Simulation summary

DFT (r2SCAN) gives BaRuRhGe2 (I-4m2) a R(450 nm) of 40 %, a R(550 nm) of 44 %, a R(633 nm) of 43 % and a R(650 nm) of 43 %.
DFT (r2SCAN) predicts that C18H13BrN2O (P-1, #2) has a r²SCAN bandgap excluding SOC of 2.92 eV.
DFT (r2SCAN) predicts that Bi3CuPd12 (P4/mmm, #123) has a real part of the relative permittivity at 633 nm of -6.2 and an ε″(633 nm) of 35.
DFT (r2SCAN) gives AlTmGe (Cmcm, #63) a ratio of absorption cross-section to particle volume for a small sphere suspended in water at wavelengths of 400 to 700 nm of 11 μm²/μm³ and a ratio of absorption cross-section to particle volume for a small sphere suspended in water at wavelengths of 700 to 1350 nm of 4.4 μm²/μm³.